First-principles data

With r2SCAN+D4, we obtain for SbPO2F4 (space group C2) a formation energy from the elements of -2.48 eV/atom.
With r2SCAN, we obtain for TmMn6Al6 (space group Imm2) a density ρ of 5.48 g/cm³, an energy relative to competing phases of 31 meV atom⁻¹ and a density of states at the Fermi energy of 0.47 per eV per atom.
Calculations on Ti8W3Rh5 (space group Pm-3m) with r2SCAN yield a formation energy from the elements of -0.57 eV/atom.
Calculations on scheelite-type SrZnF4 with HSE06 yield a calculated electronic band gap of 7.61 eV.